First-principles data

gas-phase dissociative ionization e⁻ + Ni(CO)2(py) → Ni(CO)(py) + CO⁺ + 2 e⁻, py: pyridine by r2SCAN-D4//ωB97X-D3(BJ) (remark: not checked against measurements) → thermochemical threshold energy at 0 K 15.40 eV
polar tetragonal (P4mm) PbTiO₃(001) slab between the (001) faces of two short-circuited platinum electrodes, 17 cation planes thick, ending in TiO2, fcc Pt strained to fit the film, abrupt single-domain model, with Sn in place of all the outermost cations at its top interface, polarized toward the top interface, planes counted from the interface that the polarization points away from by r2SCAN+rVV10 (remark: not checked against measurements) → density of states at the Fermi level in cation plane 7 1.1e-05 per eV per cation, density of states at the Fermi level in cation plane 8 9.8e-05 per eV per cation, density of states at the Fermi level in cation plane 9 0.00013 per eV per cation, density of states at the Fermi level in cation plane 10 0.0015 per eV per cation, density of states at the Fermi level in cation plane 11 0.0011 per eV per cation, density of states at the Fermi level in cation plane 12 0.014 per eV per cation
tetragonal LaPt₂Si₂ in P4/nmm, No. 129, r2SCAN structure by DFT (r2SCAN) → product ρλ of resistivity and mean free path (constant mean free path, along a) 9.89 ×10⁻¹⁶ Ω m², product ρλ of resistivity and mean free path (constant mean free path, along c) 37.1 ×10⁻¹⁶ Ω m², product ρλ of resistivity and mean free path (constant mean free path, from the conductivity's mean over directions) 13.1 ×10⁻¹⁶ Ω m²
single Na atom on free-standing monolayer 1H-MoS₂ with a V_MoS3 vacancy complex (one Mo and three neighbouring S, cut from the upper face) by HSE06+rVV10 on r2SCAN+rVV10 geometries (remark: the same calculation in r2SCAN+rVV10 missed its lab check) → binding energy (at its deepest site, against the free atom, positive if bound) 2.52 eV, energy relative to the free atom (at the transition state for passing through) -0.94 eV, energy relative to an adatom on the pristine sheet (at its deepest site) -1.06 eV, energy relative to an adatom on the pristine sheet (at the transition state for passing through) 0.52 eV
gaseous MoOCl(NEtMe), name: chloro(ethylmethylamido)oxomolybdenum by r2SCAN-D4//ωB97X-D3(BJ) (remark: not checked against measurements) → anion vertical detachment energy 1.21 eV
β-Si₃N₄(0001) with a mixed termination of 6.0 NH₂ nm⁻² and 6.0 NH nm⁻², etch step (*N)2(*NH)Si(CH3) + H2O(g) → (*N)2Si(CH3)(OH)···*NH2 (H2O adding across the Si-N back bond (to *NH)), 1.50 nm² cell by HSE06-D3(BJ)//r2SCAN+rVV10 → calculated gap of the thin slab with its surface states (before the step) 4.18 eV, highest occupied level of the slab (before the step, relative to vacuum) -4.92 eV, lowest unoccupied level of the slab (before the step, relative to vacuum) -0.74 eV, calculated gap of the thin slab with its surface states (at the transition state) 4.34 eV, calculated gap of the thin slab with its surface states (with the products adsorbed) 4.27 eV
the reaction cyclo[CH(SiI3)CHCHCHCH]* → cyclo[CH(SiI2)CHCHCHCH]* + I* on Si-terminated IrSi(011) (axes b < a < c) by r2SCAN+rVV10//rev-vdW-DF2 (remark: the same calculation in rev-vdW-DF2 missed its lab check) → activation barrier from the adsorbed reactant 0.94 eV, energy of the transition state relative to the gas-phase reactant -1.41 eV
NH₃* → NH₂* + H* on EtCp-precovered Ir(111) (1.2 EtCp/nm²), 1.61 nm² cell by harmonic transition-state theory on RPBE//rev-vdW-DF2 (remark: any barrier to entering the layer is left out) → log10 of the reaction probability per collision from the gas (300 °C, if the layer doesn't block it) -9.0
silicon, N substitutional (N_{Si}), net spin 0 μB at charge +1 and 1 μB at charge 0 by DD-r2SCAN → mass-weighted displacement ΔQ between the charge states (+1/0) 4.74 amu^½ Å, largest displacement of an atom between the charge states (+1/0) 0.59 Å
bare Mo(110), reaction MoCl5 → MoCl4* + Cl* at a full inhibitor layer of 2,2,6,6-tetramethyl-3,5-heptanedione (enol) (bound by Hthd → C11H19O2* + ½ H2; 1.3 per nm²), 1.54 nm² cell, gas at 10 Pa by transition-state theory on rev-vdW-DF2//r2SCAN+rVV10 (remark: not checked against measurements; an upper limit; its electronic state is in doubt; other bonds change too; with estimated vibrations) → log10 of the net rate per site in s⁻¹, ignoring competing reactions (250 °C) 4.1, log10 of the net rate per site in s⁻¹, ignoring competing reactions (400 °C) 4.1, log10 of the net rate per site in s⁻¹, ignoring competing reactions (550 °C) 4.0
Σ11 (113)[1-10] symmetric tilt grain boundary in fcc Cu, pulled along its normal at 0 K with the lateral lattice held, 22-site bicrystal 2.5 Å across at its narrowest with boundaries 12 Å apart, 450 eV cutoff by DFT (r2SCAN) (remark: not checked against measurements; usually a few % past an instability) → ideal tensile strength (the highest normal stress) 22.3 GPa
CC(CF₃)O/Rh(111) by optB88-vdW//rev-vdW-DF2 (remark: the same calculation in rev-vdW-DF2 missed its lab check) → formation energy (against CH4(g), H2O(g), HF(g) and H2(g)) 5.03 eV
gaseous Ga(vinyl)3, name: trivinylgallium by ωB97M-V//ωB97X-D3(BJ) → change in the cation's energy on relaxing from the neutral's geometry -0.93 eV
reaction Ni(iPr-dad)* → Ni* + iPr-dad* on Al/Ni-terminated NiAl(110), iPr-dad: 1,4-diisopropyl-1,4-diazabutadiene by r2SCAN+rVV10//rev-vdW-DF2 (remark: the same calculation in rev-vdW-DF2 missed its lab check; only an estimate, as no saddle converged) → activation barrier from the adsorbed reactant 0.40 eV
short-circuited capacitor of tetragonal P4mm BaTiO₃(001) with Ni-terminated NiAl(001) electrodes, 17 cation planes thick, ending in TiO2, CsCl-type NiAl strained to fit the film, abrupt single-domain model, planes counted from the interface that the polarization points away from by r2SCAN+rVV10 (remark: not checked against measurements) → out-of-plane polar cation-anion offset in cation plane 7 0.11 Å, out-of-plane polar cation-anion offset in cation plane 8 0.09 Å, out-of-plane polar cation-anion offset in cation plane 9 0.11 Å, out-of-plane polar cation-anion offset in cation plane 10 0.09 Å, out-of-plane polar cation-anion offset in cation plane 11 0.11 Å, out-of-plane polar cation-anion offset in cation plane 12 0.09 Å
the reaction Ti(NH2)Cl3* + H* → Ti(NH2)Cl2* + HCl* on N/Ti-terminated TiN(100) by harmonic transition-state theory on r2SCAN+rVV10//rev-vdW-DF2 (remark: the same calculation in rev-vdW-DF2 missed its lab check on barriers; freeing the products takes more than this barrier; only an estimate, as no saddle converged; a reactant or product has no intact minimum) → log10 of the forward rate constant in s⁻¹ (200 °C, per site at unit coverages) -10.8, log10 of the forward rate constant in s⁻¹ (300 °C, per site at unit coverages) -6.4, log10 of the forward rate constant in s⁻¹ (400 °C, per site at unit coverages) -3.4
clean tungsten (110) surface, reaction C4H7O* → C3H7* + CO* at a full inhibitor layer of butanoic acid (bound by nPrCOOH → C4H7O* + O* + ½ H2; 4.0 per nm²), 1.48 nm² cell by r2SCAN+rVV10 → C-C distance at the transition state (a bond that the reaction breaks) 2.18 Å, lower bound on the transition state's imaginary frequency 258 cm-1, zero-point correction to the activation barrier -0.05 eV
gaseous InMe2(SMe2), name: (dimethyl sulfide)dimethylindium by ωB97M-V//ωB97X-D3(BJ) (remark: not checked against measurements) → adiabatic ionization energy 5.03 eV
tungstenite (tungsten disulfide) in P6₃/mmc, No. 194, sulfur divacancy (V_{S}–V_{S}), 2H polytype, at the measured lattice, charge 0, atom: W with 4 S at 2.39 Å and 2 W at 2.83 Å, 2.3 Å from the defect by DFT (r2SCAN) (remark: the vacancy's electrons may be shared out unevenly) → Bader charge of W (ground state) 0.95 e, change in the Bader charge of W (from the perfect crystal) -0.41 e
orthorhombic titanium disilicide in Fddd, No. 70, W impurity, rich limits set by the pure elements or spontaneous vacancies, ignoring other compounds by optB86b-vdW on r2SCAN geometries (remark: not checked against measurements) → equilibrium activation energy of diffusion as an interstitial, from its most stable site (Ti-rich) 3.81 eV, equilibrium activation energy of diffusion as an interstitial, from its most stable site (Si-rich) 5.46 eV
aluminum (110) surface, bare before adsorption, with 13.3 × 10¹⁴ S atoms/cm² adsorbed, reaction 1/2 S2(g) → S(surface), 0.90 nm² cell by rev-vdW-DF2//r2SCAN+rVV10 (remark: r2SCAN+rVV10 missed its lab check; a rebuilt layer, which a real surface needn't reach) → mean reaction energy (from zero up to this coverage) -2.60 eV, mean reaction energy (from 8.9 per nm² up to this coverage) -2.63 eV
wet chemical oxidation of the Si-Si bond of Si(OH)F₂-SiH₃ (Si cluster model) with aqueous H₂O₂, 3 further explicit waters, etchant at 1 mol/L, multistep oxidation by r2SCAN-D4/SMD//B3LYP-D4 (remark: this method missed its lab check) → Gibbs energy barrier at 25 °C (largest rise from the reactants or any minimum reached first) 30.3 kJ/mol, log10 of the Eyring rate per bond in s⁻¹ (25 °C, 1 mol/L of etchant) 7.5
gaseous TaPhF4⁺, doublet, cation of: tetrafluoro(phenyl)tantalum by ωB97X-D3(BJ) → largest F-Ta-F angle 165 degrees
gaseous SnCl4(SMe2), name: tetrachloro(dimethyl sulfide)tin by PBE0-D3(BJ)//ωB97X-D3(BJ) (remark: not checked against measurements) → vertical ionization energy 9.81 eV, adiabatic ionization energy (the cation is in loosely held pieces) 8.56 eV, vertical electron affinity 1.17 eV, adiabatic electron affinity 2.30 eV, anion vertical detachment energy 3.19 eV